Calculated properties

With r2SCAN+rVV10 and r2SCAN, we obtain for Ca$_{2}$Ba$_{2}$As$_{2}$O (space group I4/mmm) a mean LO phonon frequency ω$_{LO}$ of 28 meV.

Calculations on δ-AlO$_{3}$H$_{3}$ with r²SCAN yield a ΔE$_{hull}$ of 0.0 meV/atom, a cohesive energy of 4.61 eV atom⁻¹ and a ρ$_{calc}$ of 2.77 g/cm^3. Measurements on AlO3H3 (P21/c) find a cohesive energy of 716.42 kcal/mol (enthalpy of atomisation at 298.15 K). Measurements on AlO3H3 (gibbsite, P21/c) find a density of 2.4 g/cm³ (specific gravity).